First-principles data

compound  space group  system  method  result
copper(III) oxide  No. 65  neutral V_Cu (site 2 of 3), 30-site supercell  HSE06  DOS within ~0.4 eV of EF 0.089 states/eV per atom; spin polarization ratio near the Fermi energy -88.57 %; net spin magnetisation per cell 11 μB; largest atomic spin magnetic moment 1.070 μB
Pt2Zn3Sn2  No. 194  In_Zn (9-fold site), 1-in-18 replacement  PBEsol  DOS within ~0.4 eV of EF 0.269 states/eV per atom
Sr3Nb2O7  I4/mmm  neutral Nb vacancy, 24-atom cell  BEEF-vdW  DOS within ~0.4 eV of EF 0.425 states/eV per atom
CaSc2In9  P4/mmm  neutral Ca-on-Sc antisite, 24-atom cell  r2SCAN  DOS within ~0.4 eV of EF 0.438 states/eV per atom
Ti5Si3O  No. 193  neutral V_Si, 36-site supercell  OFR2  DOS within ~0.4 eV of EF 0.609 states/eV per atom
Fe2CoPt  No. 187  Al_Pt, x_Al = 25%  r2SCAN  DOS within ~0.4 eV of EF 0.797 states/eV per atom; spin polarization ratio near the Fermi energy -67.30 %; net spin magnetisation per cell 31.14 μB; largest atomic spin magnetic moment 3.038 μB
Zr6C3N2  No. 12  neutral V_C (site 1 of 2), 33-site supercell  r2SCAN  DOS within ~0.4 eV of EF 0.359 states/eV per atom
Co2Cu5Al5  No. 156  Pt_Co (next to 6 Al and 6 Co), x_Pt = 25%  PBEsol  DOS within ~0.4 eV of EF 0.524 states/eV per atom; spin polarization ratio near the Fermi energy -17.93 %
Ti8Al2CN5  No. 164  Ga_Al, x_Ga = 16.7%  HSE06  DOS within ~0.4 eV of EF 0.224 states/eV per atom
Y2Au3Ga4Al  No. 21  Hf_Y, 1-in-6 replacement  r2SCAN  DOS within ~0.4 eV of EF 0.328 states/eV per atom
La6GeTe5  No. 12  -  PBEsol  DOS within ~0.4 eV of EF 0.563 states/eV per atom; isotropic shear modulus μ (Hill approximation) 29.51 GPa; modulus of elasticity (Hill average) 76.15 GPa; ν (Hill average) 0.290; longitudinal acoustic velocity (polycrystalline average) 3.879 km/s; polycrystalline transverse sound velocity 2.110 km/s
Zr2WTi2C5  No. 160  -  HSEsol  DOS within ~0.4 eV of EF 0.183 states/eV per atom